Calculated properties

| Formula | Symmetry | Method | Remark | Result |
|---|---|---|---|---|
| Ba5CoMn3O11 | R3m | r2SCAN | the magnetic order is undecided | maximum magnetic moment on an individual atom 3.38 μ_B; spontaneous magnetization 0.00 T; ferromagnetic stabilization energy relative to the lowest competing magnetic order 0.0 meV per magnetic atom |
| Mg3Fe3O8 | C2/m | r²SCAN+U | the magnetic order is undecided | maximum magnetic moment on an individual atom 3.95 μ_B; spontaneous magnetization 1.09 T; magnitude of the spin polarisation of the Fermi-level density of states 100 %; ferromagnetic stabilization energy relative to the lowest competing magnetic order 0.0 meV per magnetic atom |
| Fe2ScNbO6 | P1 | r²SCAN+U | - | maximum magnetic moment on an individual atom 3.45 μ_B; spontaneous magnetization 0.00 T; ferromagnetic stabilization energy relative to the lowest competing magnetic order -3 meV per magnetic atom |
| K3CuFe2O5 | P1 | r²SCAN+rVV10 | - | maximum magnetic moment on an individual atom 3.52 μ_B; spontaneous magnetization 0.00 T; ferromagnetic stabilization energy relative to the lowest competing magnetic order -330 meV per magnetic atom |